Compound; Space group; Case; Functional; Remark; Result
reaction Ru(cod)(CO)3* → Ru(cod)(CO)2* + CO* on Ru(0001) precovered with 7.5 CO per nm²; -; 1.59 nm² cell, cod: 1,5-cyclooctadiene; harmonic transition-state theory on optB88-vdW//rev-vdW-DF2; "the same calculation in rev-vdW-DF2 missed its lab check on clean surfaces' barriers; a ligand is bound by another atom than usual; may be too fast, as any rise to the separated fragments isn't counted"; "log₁₀ of the forward rate constant kf (s⁻¹) at 200 °C 12.4; log₁₀ of the forward rate constant kf (s⁻¹) at 300 °C 12.5; log₁₀ of the forward rate constant kf (s⁻¹) at 400 °C 12.5"
adsorbed oxygen atom on an iridium (111) surface already carrying 1.9 cyclopentadienyl ligands per square nanometer; -; 1.61 nm² surface supercell; RPBE//rev-vdW-DF2; "the same calculation in rev-vdW-DF2 missed its lab check on clean surfaces; the layer has a lower arrangement that the search missed; the clean surface's cell may differ in width"; ΔE_ads relative to the clean surface (positive = weaker adsorption) 0.08 eV
interstitial hydrogen near the interface of hexagonal BN on single-layer WSe2; -; 0.5 Å on the monolayer WSe2 side of interface 2, bonded to 1 nitrogen at charge +1 but to 1 boron at charge -1; r2SCAN+rVV10; "one site in one model; includes a wider rearrangement of the stack; not converged with the cell's size; the same calculation in HSE06 missed its lab check"; trap energy above the valence band of 1L WSe2, +1/-1 transition 1.07 eV
reaction 2 Ni(iPr-dad)2(g) + 3/2 [Al(N(CH3)2)3]2(g) → Ni2Al3(s) + 9 CH3NCH2(g) + 8 CH3CCH(g) + 8 HCN(g) + 33/2 H2(g); -; iPr-dad: 1,4-diisopropyl-1,4-diazabutadiene; optB88-vdW//rev-vdW-DF2; this method missed its lab check, putting depositions too far uphill; "ΔE_elec of reaction 45.48 eV; Gibbs free energy of reaction at 200 °C and 1 bar partial pressure of each gas 11.55 eV; Gibbs free energy of reaction at 300 °C and 1 bar partial pressure of each gas 5.67 eV; Gibbs free energy of reaction at 400 °C and 1 bar partial pressure of each gas -0.24 eV"
amorphous SiO2 at a free-OH density of 1.4 nm⁻²; -; ligand transfer O* + CF4 → O-CF3* + F*, which hands F to a top Si atom (originally bonded to 4 O), surface unit cell of 1.45 nm²; transition-state theory on ωB97M-V//r2SCAN+rVV10; "not checked against measurements; a lower path may exist; one patch of a glass that a learned potential made; the site is in a strained three-membered ring; the surface is metastable, as it has a lower form"; "log10 r (r in s⁻¹ per free site) from the gas phase at 1 Torr, 150 °C -35.5; log10 r (r in s⁻¹ per free site) from the gas phase at 1 Torr, 250 °C -28.4; log10 r (r in s⁻¹ per free site) from the gas phase at 1 Torr, 350 °C -23.5; log10 of the surface reaction rate constant in s⁻¹ at 150 °C, from the adsorbed state -28.3; log10 of the surface reaction rate constant in s⁻¹ at 250 °C, from the adsorbed state -20.6; log10 of the surface reaction rate constant in s⁻¹ at 350 °C, from the adsorbed state -15.4"
MnCl2 surface with (10-14) orientation; -; reaction Mn(SCH3)* + Cl* → Mn vacancy + MnCl(SCH3)(g) at a top Mn atom (originally bonded to 5 Cl), surface unit cell of 1.58 nm²; ωB97M-V//r2SCAN+rVV10; not checked against measurements; etch product desorption energy 3.45 eV
F-doped anatase TiO2 (I41/amd) with 3.12% of the O sites substituted (1.8×10²¹ cm⁻³); -; periodic charge-neutral doping, pristine r2SCAN lattice constants, SOC not included; TASK on r2SCAN geometries; not checked against measurements; EF relative to the CB edge (undoped host, equal number of excess electrons, jellium countercharge) 0.435 eV
O interstitial close to the Ge(001)/Al2O3 interface; -; 0.6 Å into the Ge from interface 2, the lower (001) face of Ge against Al2O3, bonded to 2 Ge at charge 0, bonded to 1 Al + 2 Ge at charge -2, Fermi level at the VBM of Ge, against O2 molecules; hybrid DFT (HSE06); "one site in one model; not checked against measurements"; E_form(q = -2) -0.74 eV
hydroxylated rutile SnO2(110) with surface densities of 4.7 terminal and 4.7 bridging OH per nm²; -; "C atom (in C2F3O2; bonded to 3 F and C) of the adsorbed product of the step OH* + CF3COOH → O2CCF3* + H2O, surface coverage 0.78 nm⁻²"; r2SCAN on r2SCAN+rVV10 geometries; the product may have lower forms; "ground-state q_Bader(C) 1.89 e; final-state Bader charge of C, including the core-hole charge 0.94 e; adsorbate's uptake of Bader electrons in response to core ionisation (overstates the charge transfer) 0.14"
(2×1) phase of Br-covered Si(001); -; neutral Ga atom on Si's site, surface cell area 2.36 nm²; RPBE//r2SCAN+rVV10; r2SCAN+rVV10 missed its lab check; "ΔE_seg (L9 → L1, surface layer), <0 favourable -0.32 eV; E(layer 2) − E(layer 9) -0.09 eV; E_seg(9→3), inter-row site, negative = favourable -0.21 eV; E_seg(9→3), site below a dimer row, negative = favourable 0.06 eV; E_seg(9→4), inter-row site, negative = favourable -0.13 eV; E_seg(9→4), site below a dimer row, negative = favourable 0.07 eV"
substitutional Nb at a lattice site 2.0 Å below the ferromagnetic Ni(111) surface; -; -; RPBE on rescaled rev-vdW-DF2 geometries; the same calculation in rev-vdW-DF2 missed its lab check on pure metals; "substitution energy ΔE_sub (Nb source: solid Nb, Ni sink: bulk ferromagnetic Ni) -0.95 eV; segregation energy ΔE_seg referenced to a like site 4.0 Å beneath the surface (negative values favour this site) -0.29 eV"
wurtzite CdS; P6_3mc; palladium interstitial defect; DD-RSH-CAM; "a lower state may be missing; this method missed its lab check on levels"; "E_ZPL (electron capture, initial charge +1) 1.48 eV; Franck–Condon relaxation energy on electron trapping by the +1 charge state 0.45 eV; mean energy of the phonons coupled to electron capture by a center of charge +1 24 meV; lower-bound Huang-Rhys factor for capture of an electron by the defect with charge +1 18.8; classical energy barrier to non-radiative electron capture by the defect in charge state +1 0.60 eV; PL band maximum ħω_max for radiative capture of a CBM electron in charge state +1 1.04 eV"
the third transition state in the aqueous cleavage of the Si-O bond of Si-OH at a bridgehead of the cage Si(OSiH2O)3SiH (a cluster model of SiO2) by H3PO4; -; "3 further explicit waters, etchant at 1 mol/L, associative path; at this point: Si-O breaks"; B3LYP-D4/C-PCM; -; "silicon–oxygen separation along the bond to the leaving group 2.279 Å; magnitude of the imaginary wavenumber 114 cm⁻¹"
InGaZnO4; P2/m; technetium atom occupying a gallium lattice site, Ga and Zn ordered in rows, charge +1, spin 3/2, about Cs symmetry, nucleus: In with 6 O at 2.13 to 2.23 Å, 3.66 Å from the atom with the most spin, mean of 2 alike; PBEsol on HSE06 geometries; the sign means little, as η is near 1; e²Qq/h of ¹¹⁵In 152 MHz
V_O defect in the interface region of HfO2 on GaN(0001); -; HfO2/GaN interface #2 (N-polar, (000-1)), 4.7 Å on the amorphous HfO2 side, bonded to 3 Hf; hybrid DFT (HSE06); one site in one model; "net spin magnetic moment in charge state +1 1 μB; nearest Hf–Hf spacing across the vacancy for q = +1 3.58 Å; maximum on-site spin moment from Hirshfeld partitioning, on Hf, charge state +1 0.25 μB"
aqueous Ge-Si scission with OH⁻ as the etching species (GeH2(SiH3)-SiH3 cluster for SiGe); -; no-adduct direct mechanism, +1 explicit H2O, 1 M etchant; ωB97M-V/C-PCM//B3LYP-D4; "this method missed its lab check; the change with temperature is unreliable; with so few waters the barrier may be far off; ωB97M-V's barriers for Ge and SiGe are far above those from measured etch rates"; base-10 logarithm of the per-bond Eyring rate in s⁻¹ at 80 °C and an etchant concentration of 1 mol L⁻¹ -0.1
2H-MoTe2; P63/mmc; interstitial N; r2SCAN+rVV10; "the spin is unsure; a lower state may be missing"; "number of singly occupied orbitals in the +1 charge state 0.0; number of singly occupied orbitals in the 0 charge state 1; number of singly occupied orbitals in the -1 charge state 0.0; N local moment for q = 0 (PAW sphere) 0.46 μB"
sodium adatom on aluminum (100); -; -; transition-state theory on r2SCAN+rVV10; "this method missed its lab check on barriers; only a scale, as the barrier is under 3 kT"; adatom hop rate per path along the easy diffusion direction at 400 °C 2.2e+11 s⁻¹
GaAs; -; silver atom occupying a gallium lattice site, μ_tot(q = 0) = 2 μB, μ_tot(q = -1) = 1 μB; DD-r2SCAN; such values missed their lab check; "Eem for electron capture at q = 0 (vertical, if radiative) 0.91 eV; vertical optical transition energy for electron ionization at q = -1 1.08 eV; Eem^vert (h⁺ capture, initial q = -1) 0.27 eV; vertical valence-band-to-defect transition energy, initial charge 0 0.44 eV"
elementary step *RhCl(PF3)2 + *BH2 → *Rh(PF3)2 + *BH2Cl on the Rh(211) surface; -; -; harmonic transition-state theory on r2SCAN+rVV10//rev-vdW-DF2; "the same calculation in rev-vdW-DF2 missed its lab check on barriers; the barrier may be far too high, as the path may not begin at the reactant's lowest pose; the path may not begin at the reactant's pose; no saddle, as the path falls straight to the products; the slab's lower magnetic state isn't used"; base-10 logarithm of the per-site reverse rate constant in s⁻¹ at 300 °C and unit coverages 6.9
amorphous oxide with a metal composition of In:Ga:Zn = 2:1:1; -; "In atom (neighbours O at 2.14, 2.15, 2.26 and 2.32 Å; H at 1.73 Å; nearest metal Zn at 3.08 Å; 1.73 Å from the defect) at an O vacancy with one H 2.9 Å away (charge -1; as H on metal; the missing O was bonded to 2 In, 1 Ga and 1 Zn; the metals nearest to the vacant site are Ga at 1.6 Å, In at 1.9 Å, Zn at 2.3 Å, In at 2.3 Å and Zn at 3.0 Å)"; DFT (r2SCAN); "such values missed their lab check, which had only other elements; a learned potential made the glass; it may ionize in a larger cell; metals trap two of the electrons, and in HSE06 such forms are almost never as stable as charge +1"; "C_Q(¹¹⁵In) -420 MHz; asymmetry parameter η of the electric field gradient tensor 0.19"
Sb2Te3; -; knocked-on antimony atom, tetradymite, 6 × Te coordination, 140-atom box at 0 K, r2SCAN+rVV10 equilibrium lattice, recoil about 3° off [0001] and 53° off a bond, impact parameter 2.2 Å to the Te atom 4.8 Å downstream, one 4.38 eV trajectory; r2SCAN molecular dynamics; -; "instantaneous KE of the primary recoil (t = 82.1 fs) 0.54 eV; instantaneous KE of the primary recoil (t = 119.6 fs) 0.18 eV; instantaneous KE of the primary recoil (t = 172.1 fs) 0.22 eV; instantaneous KE of the primary recoil (t = 254.6 fs) 0.36 eV; instantaneous KE of the primary recoil (t = 382.1 fs) 0.02 eV; instantaneous KE of the primary recoil (t = 577.1 fs) 0.04 eV"
bare β-Si3N4(0001); -; reacted SiMe3(NHSiMe3) (split into C5H16NSi2 (on N and Si) and CH3 (on Si)), coverage 0.67 per nm²; r2SCAN on r2SCAN+rVV10 geometries; "the surface is metastable, as it has a lower form; other products may be lower"; adsorption-induced vacuum level shift ΔE_vac (relative to the surface without adsorbate) -1.14 eV
the reaction Cu(iPr-amd)* → Cu* + iPr-amd* on Al-terminated θ-CuAl2(001) precovered with 1.1 iPr-amd per nm²; -; 1.83 nm² cell, iPr-amd: N,N'-diisopropylacetamidinate; harmonic transition-state theory on optB88-vdW//rev-vdW-DF2; "the same calculation in rev-vdW-DF2 missed its lab check on clean surfaces' barriers; the barrier may be too high, as the path starts above the reactants' lowest state; the saddle has no imaginary mode on a rigid slab; the surface itself rearranges; the layer rearranges into a higher form than its reference, and a lower one may exist; may be too fast, as any rise to the separated fragments isn't counted"; "log₁₀ of the forward rate constant kf (s⁻¹) at 200 °C 2.8; log₁₀ of the forward rate constant kf (s⁻¹) at 300 °C 4.7; log₁₀ of the forward rate constant kf (s⁻¹) at 400 °C 6.0; log10 of the reactive sticking probability at 300 °C, assuming no blocking by the layer 0.0"
Hf at the bcc Mo Σ9 (114)[1-10] symmetric tilt GB; -; solute on the Mo site 1.9 Å away from the interface plane, boundary area of 0.84 nm² per solute atom; DFT (r2SCAN); this method missed its lab check; segregation energy relative to a substitutional site in bulk Mo (negative = favorable segregation) 0.02 eV
SiH3N(CH3)2 adsorbed on Si-terminated MnP-structured RhSi(011) (b < a < c) precovered with 10.1 F nm⁻²; -; 1.58 nm² surface supercell; r2SCAN+rVV10//rev-vdW-DF2; "the same calculation in rev-vdW-DF2 missed its lab check on clean surfaces; the surface itself rearranges; the layer rearranges into a lower form than its reference; it may split as it lands; the layer has a lower arrangement that the search missed; may include a further rebuilding of the surface"; adsorption energy (negative values indicate binding) -1.02 eV
Ce-doped wurtzite Zn0.67Mg0.33O with Ce on 4.17% of cation sites and charge-compensating vacancies on 4.17% of cation sites; -; 0 GPa, one Zn28Mg16Ce2O48 quasirandom supercell, lowest of the unconstrained ferroelectric switching paths found, 48 formula units; r2SCAN+rVV10; not checked against measurements; polarization switching barrier 24.9 meV per formula unit
gas-phase proton-transfer reaction SiH3N(CH3)2 + H2O2 → SiH3OOH + HN(CH3)2; -; -; ωB97M-V//ωB97X-D3(BJ); this method missed its lab check on activation energies; enthalpy of activation at 298 K (singlet pathway, from separated reactants) 40.5 kJ/mol
one incorporated water molecule, molecular or as an OH pair, in amorphous In-Zn-O with atomic ratio In:Zn = 2:1; -; average over sites bordering voids, Fermi level at the conduction band minimum, vs water vapour; DFT (r2SCAN); "a learned potential made the glass; not checked against measurements, and a related check on crystals missed; without dispersion"; "E_form, q = 0, as two hydroxyl groups -1.42 eV; E_f for the molecularly incorporated configuration, charge 0 -0.81 eV"
MgZn3Se4; P-43m; tin atom occupying a magnesium lattice site, ordered phase of the alloy; r2SCAN with HSE06 band edges; a further charge may be stable; "upper limit of the stable charge-state range 2 e; lower end of the stable charge-state range 0.00 e"
gas-phase fragmentation of the V(NCO)4⁻ anion to V(NCO)3⁻ and neutral NCO; -; -; ωB97M-V//ωB97X-D3(BJ); "not checked against measurements; far from the other functionals"; 0 K dissociation energy 4.32 eV
bare (-111)-oriented monoclinic HfO2 surface; -; one impact of a neutral 25 eV F atom, θi = 0°, aimed at a spot 0.1 Å from the highest-lying Hf atom, trajectory line 1.69 Å from O lying at the top and 0.10 Å from Hf lying 0.9 Å below the top, T = 0 K, depth counted down from the host's highest atom, negative above it; r2SCAN molecular dynamics; "the pseudopotentials make the closest collision's repulsion too high; the total energy wasn't well conserved; one trajectory, not a mean"; "projectile kinetic energy Ek at time 23.9 fs 16.64 eV; projectile kinetic energy Ek at time 28.7 fs 16.42 eV; projectile kinetic energy Ek at time 33.6 fs 15.51 eV; projectile kinetic energy Ek at time 38.7 fs 15.20 eV"